DFT results

Within rev-vdW-DF2, N₂O on Ru(0001) with 1.9 preadsorbed MeCp ligands per nm² (A = 1.59 nm²) is found to have a sum of net atomic Bader charges over the adsorbate of -1.24 e, an adsorption-induced work function change of 0.21 eV and a highest harmonic wavenumber of the adsorbate of 968 cm^-1.